First-principles data

Formula; Space group; Method; Result
Sr2RhZn; P21/m; r2SCAN; "G-modulus 19 GPa; E-modulus 47 GPa"
Mo2CoB2(112) surface; Immm; the study of adsorption in BEEF-vdW (on RPBE's structures); "Bayesian error estimate σ for the adsorption energy of hydrogen (BEEF-vdW) 0.08 eV; BEEF-vdW uncertainty in the adsorption energy of CO 0.16 eV; BEEF-vdW ensemble uncertainty in the adsorption energy difference between H and CO 0.09 eV"
Ti3ReRh2; P4/mmm; r2SCAN; net magnetic moment μ 0.00 μB/atom
Cd2ZnO3; Imm2; HSE06 with spin-orbit coupling where it matters, over all directions; electron effective mass m* 0.19 m0